Simulation summary

crystal; symmetry; system; functional; remark; WF [eV]
Fe₃Ta₂La; P4/mmm; (110)-oriented surface, 8.6 Å thick; HISS; doubtful; 3.52
ZnRhCa; Pnma; (110)-oriented surface, 11.1 Å thick; LDA; -; 2.75
ZrGa2Al; I-4m2; (100) surface, 5.8 Å film; r²SCAN+SOC; doubtful: the cell may not be fully relaxed; 4.04
PdBaGe₃; -; (100)-oriented film, thickness ≈ 9 Å; vdW-DF3-opt2; -; 3.94
Ag₂AuPt; R-3m; (11-20)-oriented surface, 8.4 Å thick; r²SCAN+rVV10; -; 4.55
Al₄Ni₂RhIr; P4/mmm; (110)-oriented surface, 10.4 Å thick; LDA; -; 4.89
Sn₂AuPd₈; Immm; (001)-oriented surface, 6.0 Å thick; PBEsol; -; 4.97
WRuNiSi3; R3m; (11-20) surface, 3.9 Å film; BEEF-vdW; -; 4.96
Au₇Pd₅; C2/m; (100)-oriented surface, 12.8 Å thick; r²SCAN+SOC; -; 5.19
GaCuTi₄N₂; P-6m2; (11-20)-oriented surface, 5.9 Å thick; r2SCAN; -; 3.21
InTeS; Cmcm; (010)-oriented surface, 13.8 Å thick; PBEsol; -; 5.89
TiRu3Al2; P-3m1; (10-10) surface, 11.1 Å film; r2SCAN; -; 4.40
Sc₂Si₃; Fdd2; (100)-oriented surface, 4.5 Å thick; LDA; -; 3.63
FeTa; Pm-3m; (110)-oriented surface, 4.3 Å thick; HISS; doubtful; 4.61
C14 Cr₂Ti; P6₃/mmc; (10-10)-oriented surface, 4.2 Å thick; r2SCAN; -; 3.89
TlRuOCl₄; -; Se incorporated on the Cl sublattice in a sheet, on 1 of 16 sublattice sites; optPBE-vdW; doubtful; 6.58
SrScAs; I4/mmm; (100) surface, 4.4 Å film; PBEsol; -; 2.80
triiron silicide; P6₃/mmc; (0001)-oriented surface, 8.1 Å thick; HSEsol; doubtful; 4.87
Ag₂Gd; I4/mmm; (001)-oriented surface, 13.9 Å thick; PBEsol; -; 4.44
Ti₆ZrGe₄; R-3m; (0001)-oriented surface, 14.0 Å thick; vdW-DF2; -; 4.86
SnInAg₂Ba; Imm2; (100)-oriented surface, 9.4 Å thick; r2SCAN; -; 3.10
PtRu₃GeSi₃; -; (110)-oriented film, thickness ≈ 11 Å; LDA; -; 5.12
OsSbTe; P2₁/c; (010)-oriented surface, 9.8 Å thick; HSE06; -; 4.55
Hf6NiSe2; P-62m; (10-10) surface, 12.7 Å film; r2SCAN; -; 3.83
Fe₄ZrSi₂; P4₂/mnm; (001)-oriented surface, 5.5 Å thick; r2SCAN; -; 4.47
PdCoRh₂Sc₄; R-3m; (10-10)-oriented surface, 6.5 Å thick; HSE06; -; 3.28
CuY₃O; Cmcm; (100)-oriented surface, 5.3 Å thick; BEEF-vdW; -; 3.04
TiNbNi; Ima2; (010) surface, 12.1 Å film; r2SCAN; -; 3.50
CoVGe; Pnma; (100)-oriented surface, 8.9 Å thick; r²SCAN+rVV10; -; 4.00
Mo2S2SeTe; -; I substituting for S (site 1 of 2) in a sheet, 1 in 12; PBEsol; doubtful; 3.63
YNbSi; P4/nmm; (100) surface, 5.9 Å film; LDA; -; 3.32
Ti2Ag; I4/mmm; (101) surface, 5.6 Å film; HSE06; -; 3.41